Computed values

WN (Pm-3m), dissolved Ge, rich limits set by the pure elements or spontaneous vacancies, ignoring other compounds by r2SCAN (remark: not checked against measurements) => equilibrium interstitial diffusion activation energy Q in the W-rich limit, measured from its lowest-energy site 5.23 eV, equilibrium interstitial diffusion activation energy Q in the N-rich limit, measured from its lowest-energy site 5.23 eV
trigonal W2C (P-31m), Zn solute, rich limits set by the pure elements or spontaneous vacancies, ignoring other compounds by PBEsol on r2SCAN geometries (remark: not checked against measurements) => equilibrium interstitial diffusion activation energy Q in the W-rich limit, measured from its lowest-energy site 4.45 eV, equilibrium interstitial diffusion activation energy Q in the C-rich limit, measured from its lowest-energy site 4.56 eV
hexagonal Hf (P63/mmc), Be solute by PBEsol on r2SCAN geometries (remark: the same calculation in r2SCAN missed its lab check) => equilibrium activation enthalpy of interstitial diffusion, with its most stable site as the zero of energy 1.82 eV
cubic NiSi2 (Fm-3m), In solute, rich limits set by the pure elements or spontaneous vacancies, ignoring other compounds by optB86b-vdW on r2SCAN geometries (remark: not checked against measurements) => equilibrium interstitial diffusion activation energy Q in the Ni-rich limit, measured from its lowest-energy site 6.17 eV, equilibrium interstitial diffusion activation energy Q in the Si-rich limit, measured from its lowest-energy site 5.68 eV
cubic TiC (Fm-3m), Fe solute, rich limits set by the pure elements or spontaneous vacancies, ignoring other compounds by RPBE on r2SCAN geometries (remark: not checked against measurements) => equilibrium interstitial diffusion activation energy Q in the Ti-rich limit, measured from its lowest-energy site 4.24 eV, equilibrium interstitial diffusion activation energy Q in the C-rich limit, measured from its lowest-energy site 4.74 eV